Calculated properties

At the scalar-relativistic LDA level, an isolated neutral Fe–Co atom pair (lowest-lying state found, measured from the free-atom dissociation limit) (remark: not checked against measurements) shows an E$_{int}$ at R = 1.2 Å of 15.33 eV, an E$_{int}$ at R = 1.3 Å of 7.241 eV, an E$_{int}$ at R = 1.4 Å of 2.277 eV, an E$_{int}$ at R = 1.5 Å of -0.846 eV, an E$_{int}$ at R = 1.6 Å of -2.744 eV and an E$_{int}$ at R = 1.8 Å of -4.207 eV. At the scalar-relativistic Hartree-Fock level, an isolated pair of neutral B and In atoms (lowest electronic state found, relative to the separate atoms) (remark: not checked against measurements) shows an E$_{int}$ at R = 0.125 Å of 11140.9 eV, an E$_{int}$ at R = 0.15 Å of 8116.7 eV, an E$_{int}$ at R = 0.2 Å of 4801.9 eV, an E$_{int}$ at R = 0.25 Å of 3030.5 eV, an E$_{int}$ at R = 0.3 Å of 1991.6 eV and an E$_{int}$ at R = 0.35 Å of 1364.5 eV. At the scalar-relativistic LDA level, an isolated neutral Nb–Te atom pair (lowest-lying state found, measured from the free-atom dissociation limit) (remark: not checked against measurements) shows an E$_{int}$ at R = 2.4 Å of -5.076 eV. According to scalar-relativistic LDA, an isolated neutral C–La atom pair (lowest-lying state found, measured from the free-atom dissociation limit) (remark: not checked against measurements) has an E$_{int}$ at R = 1 Å of 52.64 eV, an E$_{int}$ at R = 1.1 Å of 29.84 eV, an E$_{int}$ at R = 1.2 Å of 15.28 eV, an E$_{int}$ at R = 1.3 Å of 6.197 eV, an E$_{int}$ at R = 1.4 Å of 0.654 eV and an E$_{int}$ at R = 1.5 Å of -2.692 eV. According to scalar-relativistic PBE0, an isolated neutral Co–Cd atom pair (lowest-lying state found, measured from the free-atom dissociation limit) (remark: not checked against measurements) has an E$_{int}$ at R = 0.7 Å of 594.0 eV, an E$_{int}$ at R = 0.8 Å of 355.6 eV, an E$_{int}$ at R = 0.9 Å of 224.2 eV, an E$_{int}$ at R = 1 Å of 145.0 eV, an E$_{int}$ at R = 1.1 Å of 94.46 eV and an E$_{int}$ at R = 1.2 Å of 61.78 eV. At the scalar-relativistic LDA level, an isolated pair of neutral Ar and Hg atoms (lowest electronic state found, relative to the separate atoms) (remark: not checked against measurements) shows an E$_{int}$ at R = 3.5 Å of -0.050 eV. According to scalar-relativistic CCSD(T), an isolated neutral Zr–Hg atom pair (lowest-lying state found, measured from the free-atom dissociation limit) (remark: not checked against measurements) has an E$_{int}$ at R = 2.6 Å of 0.330 eV and an E$_{int}$ at R = 2.8 Å of 0.048 eV. At the scalar-relativistic r²SCAN level, an isolated neutral Ne–Y atom pair (lowest-lying state found, measured from the free-atom dissociation limit) (remark: not checked against measurements) shows an E$_{int}$ at R = 0.2 Å of 7484.4 eV, an E$_{int}$ at R = 0.25 Å of 4700.2 eV, an E$_{int}$ at R = 0.3 Å of 3077.0 eV, an E$_{int}$ at R = 0.35 Å of 2096.3 eV, an E$_{int}$ at R = 0.4 Å of 1484.6 eV and an E$_{int}$ at R = 0.45 Å of 1088.1 eV. At the scalar-relativistic CCSD(T) level, an isolated pair of neutral Be and Si atoms (lowest electronic state found, relative to the separate atoms) (remark: not checked against measurements) shows an E$_{int}$ at R = 1.2 Å of 11.51 eV, an E$_{int}$ at R = 1.3 Å of 7.856 eV, an E$_{int}$ at R = 1.4 Å of 5.119 eV, an E$_{int}$ at R = 1.5 Å of 2.851 eV, an E$_{int}$ at R = 1.6 Å of 1.254 eV and an E$_{int}$ at R = 1.8 Å of -0.489 eV. According to scalar-relativistic Hartree-Fock, an isolated pair of neutral Mn and Cs atoms (lowest electronic state found, relative to the separate atoms) (remark: not checked against measurements) has an E$_{int}$ at R = 0.7 Å of 670.1 eV, an E$_{int}$ at R = 0.8 Å of 423.9 eV, an E$_{int}$ at R = 0.9 Å of 273.7 eV, an E$_{int}$ at R = 1 Å of 175.6 eV, an E$_{int}$ at R = 1.1 Å of 117.1 eV and an E$_{int}$ at R = 1.2 Å of 80.07 eV. According to scalar-relativistic PBE0, an isolated pair of neutral B atoms (lowest electronic state found, relative to the separate atoms) (remark: not checked against measurements) has an E$_{int}$ at R = 0.6 Å of 52.07 eV, an E$_{int}$ at R = 0.7 Å of 34.14 eV, an E$_{int}$ at R = 0.8 Å of 22.06 eV, an E$_{int}$ at R = 0.9 Å of 13.49 eV, an E$_{int}$ at R = 1 Å of 7.525 eV and an E$_{int}$ at R = 1.1 Å of 2.525 eV. At the scalar-relativistic r²SCAN level, an isolated neutral Sc–Pt atom pair (lowest-lying state found, measured from the free-atom dissociation limit) (remark: not checked against measurements; lacks spin-orbit coupling, which matters here) shows an E$_{int}$ at R = 1.6 Å of 1.954 eV, an E$_{int}$ at R = 1.8 Å of -3.410 eV and an E$_{int}$ at R = 2 Å of -5.174 eV.